Simulation summary

* (101) face of α-cristobalite (SiO2) bearing 4.9 single silanols (≡Si–OH) per square nanometre, reaction O-Ta(NtBu)(NMe2)2* + NH3 → O-Ta(NtBu)(NH2)(NMe2)* + HNMe2 (co-reactant's ligand exchange; following O-H* + Ta(NtBu)(NMe2)3 → O-Ta(NtBu)(NMe2)2* + HNMe2; the grafted Ta is bonded to one O of the surface), slab area 1.63 nm² per cell: r²SCAN+rVV10 H-N distance at the transition state (a bond that the reaction forms) 1.33 Å, Ta-N distance at the transition state (a bond that the reaction forms) 2.24 Å, N-H distance at the transition state (a bond that the reaction breaks) 1.26 Å, Ta-N distance at the transition state (a bond that the reaction breaks) 2.20 Å, lower bound on the transition state's imaginary frequency 1179 cm-1
* OH-terminated α-Al2O3(0001) with a bridging-OH coverage of 15.3 per nm², reaction O-H* + Sb(NMe2)3 → O-Sb(NMe2)2* + HNMe2 (first ligand exchange), periodic surface cell, 1.37 nm²: r²SCAN+rVV10 H-N distance at the transition state (a bond that the reaction forms) 1.13 Å, Sb-O distance at the transition state (a bond that the reaction forms) 2.86 Å, O-H distance at the transition state (a bond that the reaction breaks) 1.45 Å, Sb-N distance at the transition state (a bond that the reaction breaks) 2.19 Å, lower bound on the transition state's imaginary frequency 134 cm-1